Calculated properties

* Ge(100)-(2×1), with one OH and one H on each dimer, and every OH on the same side of the row, N atom (in C8H24N4Ta; bonded to 2 C and Ta; one of 4 alike) of the adsorbed product of the step O-H* + Ta(NMe2)5 → O-Ta(NMe2)4* + HNMe2, coverage 0.78 per nm²: HSE06 ΔSCF on r2SCAN+rVV10 geometries (remark: not checked against measurements; the product may have lower forms) N 1s binding energy shift with respect to N bonded to 2 C and Ta in gaseous pentakis(dimethylamido)tantalum, average of 5 such atoms -0.38 eV
* bare cubic TaN(100), distorted, N atom (bonded to 3 C, and to Ta of the surface) of intact adsorbed NMe3, coverage 0.65 per nm²: PBEsol ΔSCF on r2SCAN+rVV10 geometries (remark: not checked against measurements; the thin slab distorts; the surface is metastable, as it has a lower form; the slab is probably too thin, so it may be 0.4 eV off; the hole is probably overscreened in this small cell) core-level N 1s binding-energy shift (relative to N bonded to 3 C in gaseous NMe3, after adding the adsorbate-free surface's work function) 0.04 eV
* OH-terminated α-cristobalite SiO2(101) bearing 4.9 single Si–OH groups per square nanometer, N atom (in C9H17HfN2; bonded to 2 C and Hf; accepting an H bond from O; one of 2 alike) of the adsorbed product of the step O-H* + HfCp(NMe2)3 → O-Hf(C5H5)(NMe2)2* + HNMe2, coverage 0.61 × 10¹⁴ cm⁻²: PBEsol ΔSCF on r2SCAN+rVV10 geometries (remark: not checked against measurements; the product may have lower forms) core-level shift of N 1s, referenced to N bonded to 2 C and Hf in isolated HfCp(NMe2)3, mean of 3 such atoms 0.61 eV
* hafnium silicate (#141), N-for-O substitution neighboring Si on the Hf site, charge +3, atom: N with 2 O at 1.46 Å, 1 Si at 1.85 Å and 1 Hf at 2.91 Å, part of the defect: r2SCAN ΔSCF (remark: such values missed their lab check) N 1s core-level binding energy shift relative to substitutional N on the O site in charge state -1 8.11 eV, N 1s initial-state CLS vs. N_O (q = -1) 7.64 eV, final-state relaxation contribution to the N 1s BE shift (reference: N on the O sublattice at charge -1) 0.47 eV
* Al2O3/GaN(0001), N atom (bonded to 3 N at 1.52 to 1.54 Å; 0.2 Å from the defect's centre; 6.0 Å into the GaN from the interface at the Ga face (0001) of GaN) at a Ga vacancy (charge +3; 6.1 Å into the GaN from the interface at the Ga face (0001) of GaN) in a stack: HSE06 ΔSCF (remark: atoms' shifts narrowly missed their lab check; one small model of the interface; the glass has partly ordered; atoms move off their sites) N 1s binding energy shift referenced to the average in the interior of defect-free GaN 5.05 eV
* Si(001) with an overlayer of Si3N4, N atom (bonded to 3 Si at 1.71 to 1.83 Å; 3.1 Å from the defect's centre; 0.4 Å into the Si from the interface) at an N vacancy with added 2 F (charge +1; 0.2 Å into the Si from the interface) in a stack: r2SCAN ΔSCF on HSE06 geometries (remark: atoms' shifts narrowly missed their lab check; one small model of the interface; includes this model's interface dipole) core-level shift (CLS) of N 1s from its mean binding energy inside the pristine (defect-free) amorphous Si3N4 0.23 eV
* bixbyite-phase In2O3(111) after hydroxylation, with 3.4 OH/nm² in bridging positions, N atom (in C12H33HfN4; bonded to 2 C and Hf; N-C 1.47 Å, N-Hf 2.11 Å) of reacted Hf(NEtMe)4 (turned into C12H33HfN4 (with H from the slab, on O)), coverage 0.56 × 10¹⁴ cm⁻²: HSE06 ΔSCF on r2SCAN+rVV10 geometries (remark: not checked against measurements; other products may be lower) N 1s core-electron binding energy (CEBE) relative to that of N with 2 C and one Hf as bonded neighbors in the free TEMAH molecule -0.17 eV
* bare Ir(111), N atom (in a molecule with no bond to the surface; bonded to 2 C and Si) of intact adsorbed SiH3(NiPr2), coverage 0.98 per nm²: PBEsol ΔSCF on r2SCAN+rVV10 geometries (remark: not checked against measurements; at best metastable, as a reacted form is lower) vacuum-referenced N 1s BE shift (adsorbate-free substrate's work function added) from the gas-phase SiH3(NiPr2) value for N with bonds to 2 C and Si -0.67 eV
* adsorbate-free Rh (111) facet, N atom (bonded to 3 C and Al) of intact adsorbed AlH3(NMe3), coverage 1.01 × 10¹⁴ cm⁻²: r2SCAN ΔSCF on r2SCAN+rVV10 geometries (remark: not checked against measurements; partly dissociated, with a bond stretched by over 18%; the hole is probably overscreened in this small cell) core-level N 1s binding-energy shift (relative to N bonded to 3 C and Al in gaseous AlH3(NMe3), after adding the adsorbate-free surface's work function) 0.82 eV, final-state (screening) part of the N 1s shift (relative to N bonded to 3 C and Al in gaseous AlH3(NMe3), after adding the adsorbate-free surface's work function) -1.66 eV
* Si3N4/GaN system (polar GaN orientations), N atom (bonded to 4 Ga at 1.88 to 2.03 Å; 2.9 Å from the defect's centre; 3.2 Å into the GaN from the interface at the N face (000-1) of GaN) at interstitial H (charge +1; 5.2 Å into the GaN from the interface at the N face (000-1) of GaN) in a stack: r2SCAN ΔSCF on HSE06 geometries (remark: atoms' shifts narrowly missed their lab check; one small model of the interface) N 1s binding energy shift referenced to the average in the interior of defect-free GaN 0.83 eV
* h-boron nitride, Si-for-B substitution neighboring a N vacancy, at the measured lattice, charge +2, atom: N with 2 B at 1.43 to 1.46 Å and 1 Si at 1.70 Å, 1.7 Å from the defect: PBEsol ΔSCF on r2SCAN geometries (remark: such values missed their lab check) N 1s core-level shift relative to the perfect crystal 1.63 eV
* β-Si3N4(0001) with 6.0 NH2 and 6.0 NH per nm², N atom (in Cl5H5HfN3Si2; bonded to 2 H, Si and Hf; donating an H bond to Cl) of the adsorbed product of the step Hf-N-H* + Si2Cl6 → Hf-N-Si(SiCl3)Cl2* + HCl (earlier: HfCl4 binds at N-H and loses Cl as HCl, then NH3 replaces the grafted group's Cl with NH2, releasing HCl (three times); SiCl3 = trichlorosilyl), coverage 0.67 per nm²: HSE06 ΔSCF on r2SCAN+rVV10 geometries (remark: not checked against measurements; the product may have lower forms) N 1s chemical shift referenced to the nitrogen atom bonded to 3 H in the free NH3 molecule -3.44 eV
* adsorbate-free Al (111) facet, N atom (in N2, which has no bond to the surface; bonded to N; one of 2 alike) of reacted N2O (split into N2 (with no bond to the surface) and O (on Al)), coverage 0.91 × 10¹⁴ cm⁻²: RPBE ΔSCF on r2SCAN+rVV10 geometries (remark: not checked against measurements; other products may be lower; a charge-transfer final state, so the main line may lie higher) N 1s XPS BE shift (ref. N bonded to N in N2O gas, adsorbate-free surface WF added) -3.95 eV
* adsorbate-free Cu (111) facet, N atom (bonded to 2 C and Ti; N-C 1.45 Å, N-Ti 1.94 Å) of intact adsorbed Ti(NMe2)4, coverage 0.67 × 10¹⁴ cm⁻²: RPBE ΔSCF on r2SCAN+rVV10 geometries (remark: not checked against measurements; the hole is probably overscreened in this small cell; a charge-transfer final state, so the main line may lie higher) N 1s binding energy shift with respect to N bound to 2 C and one Ti in gas-phase TDMAT (work function of the adsorbate-free surface added) 0.00 eV
* clean α-Al2O3(1-102), N atom (bonded to 2 H and C, and to Al of the surface; donating an H bond to O) of intact adsorbed aniline, coverage 0.82 × 10¹⁴ cm⁻²: PBEsol ΔSCF on r2SCAN+rVV10 geometries (remark: not checked against measurements) N 1s core-level shift with respect to N bound to 2 H and C in gaseous aniline 0.50 eV
* pristine (-111) facet of m-ZrO2, N atom (in C2H6N; bonded to 2 C, and to Zr of the surface; N-C 1.43 to 1.45 Å, N-surface Zr 2.13 Å) of the adsorbed product of the step Hf(NMe2)3* → Hf(NMe2)2* + NMe2* (earlier: Hf(NMe2)4 dissociates at its bond to NMe2), coverage 0.75 × 10¹⁴ cm⁻²: r2SCAN ΔSCF on r2SCAN+rVV10 geometries (remark: not checked against measurements; the product may have lower forms) shift of the nitrogen 1s binding energy from that of nitrogen bonded to 2 C and one Hf in tetrakis(dimethylamino)hafnium vapour -0.32 eV, initial-state contribution to the N 1s core-level shift relative to N bonded to 2 C and Hf in gas-phase Hf(NMe2)4 0.92 eV, screening contribution ΔE_scr to the N 1s XPS shift from N with 2 C and one Hf as nearest neighbours in Hf(NMe2)4 vapour -1.24 eV